PET-OMAD-S (machine-learned potential) run on Ag2 Cd1 Si1 Te4 (I-42m) finished: compression modulus = 45 GPa
SevenNet-l3i5+D3(BJ) (machine-learned potential) run on LuScO2BrCl (Pmm2) finished: compression modulus = 34 GPa
PET-OMAD-S (machine-learned potential) run on Be1 Cd2 Mg1 Te4 (Cm) finished: compression modulus = 42 GPa
MACE-MPA-0 (machine-learned potential) run on Br6 Cd1 Cs1 Ga1 (P312) finished: compression modulus = 10 GPa
PET-OMAD-S (machine-learned potential) run on Ge1 Ni1 Ti1 (Pnma) finished: compression modulus = 161 GPa
PET-MAD-S 1.6 (machine-learned potential) run on ordered In0.25Ga0.75Sb (R3m) finished: compression modulus = 46 GPa
rigid-ion Morse (force field) run on Ge1 O6 Si1 Sn1 (P312) finished: compression modulus = 246 GPa
rVV10 run on Ga2 Se2 Te1 (R-3m) finished: compression modulus = 39 GPa